Crystal, Space group, Functional, Result
FeV2O5, #63, r2SCAN+U, gap slope with pressure -3.6 meV/GPa; calculated gap slope with log volume 0.68 eV; calculated least direct gap slope with log volume 0.83 eV; log moment slope with log volume 0.27; hydrostatic bulk modulus 189 GPa
GaTa4Te6Se2, #44, r2SCAN+rVV10, "sizes of spin moments (with spin-orbit coupling, Ta) 0.14 μB; net spin moment (with spin-orbit coupling) 0.96 μB per formula unit"
VHP2O7, #4, r2SCAN+U shifted to the HSE06 gap, onset of direct absorption at 1 per μm 3.22 eV; calculated onset above band gap 0.04 eV; onset of direct absorption at 10 per μm 5.75 eV; direct absorption at 589 nm 0.00 per μm; efficiency of an ideal solar cell 0.5 μm thick by direct absorption 2.2 %
Ti2CuZn3, #25, r2SCAN, states at the Fermi level 0.43 per eV per atom
SnBi2As3, #139, r2SCAN+rVV10, "electrons per atom (filled shells, Sn 5s) 1.6; band centre from the Fermi level (filled shells, Sn 5s) -6.76 eV; electrons per atom (filled shells, Sn 5p) 2.1; electrons per atom (filled shells, Bi 6s) 1.9; band centre from the Fermi level (filled shells, Bi 6s) -10.91 eV; electrons per atom (filled shells, Bi 6p) 2.6"
Pd5Te6, #12, r2SCAN, elastic constant (C11) 84.4 GPa; elastic constant (C12) 44.4 GPa; elastic constant (C13) 50.2 GPa; elastic constant (C22) 94.4 GPa; elastic constant (C23) 54.0 GPa; elastic constant (C33) 70.0 GPa
Mg2HgTe3, #9, r2SCAN+rVV10, mean Bader charge (Mg) 1.60 e; mean Bader charge (Hg) 0.20 e; mean Bader charge (Te) -1.13 e
La5Si2C2, #55, r2SCAN, states at the Fermi level 0.16 per eV per atom
Fe3GaGe2, #191, r2SCAN, reflectance (450 nm) 49 %; reflectance (550 nm) 53 %; reflectance (633 nm) 53 %; reflectance (650 nm) 52 %
Li2CaThCl8, P-1, r2SCAN+rVV10, calculated band gap 4.71 eV
Ni3Pt, #65, r2SCAN, resistivity times mean free path along worst axis 7.18 ×10⁻¹⁶ Ω m²; spin polarisation of current 20 %
Fr2PdBr6, #225, HSE06, calculated band gap 1.61 eV
TiZnAl2, #123, r2SCAN, nearest neighbours (Ti–Al) 2.76 Å; nearest neighbours (Zn–Al) 2.76 Å
LaCe3Pr2N6, C2/m, r2SCAN, volume 17.0 Å³/atom
Ti2AuN, #63, r2SCAN, elastic constant (C44) 118 GPa; elastic constant (C55) 98.5 GPa; elastic constant (C66) 32.0 GPa
RbAm(CO3)2, #15, HSE06, calculated band gap 3.27 eV
CuPd2Te2, #72, r2SCAN, field gradient Vzz (Cu) 1.23 ×10²¹ V/m²; field gradient's asymmetry (Cu) 0.79; quadrupole coupling size (Cu) 6.53 MHz; highest NQR line (Cu) 3.59 MHz; field gradient Vzz (Pd) 1.47 ×10²¹ V/m²; field gradient's asymmetry (Pd) 0.07
CaCuF4, I4/mcm, HSE06, sizes of the largest moments within atomic spheres (Cu) 0.82 μB
PbBiInCl6, #163, r2SCAN+rVV10, electron mass (in the ab plane) 0.59 m_e; electron mass (along c) 0.93 m_e
Ti2TaZn6, #191, r2SCAN, "sizes of spin moments (with spin-orbit coupling, Ti) 0.44 μB"
CsGdCrS3, #63, HSE06, calculated least direct gap 2.23 eV
NaAgCoBr4, #82, r2SCAN+U+rVV10, net moment 0.43 μB/atom
SrAu2Sn2, #12, r2SCAN, wavelength (dip in reflectance) 540 nm; reflectance (dip in reflectance) 46 %
Ba2SrCaAu, #123, r2SCAN, bulk modulus 18 GPa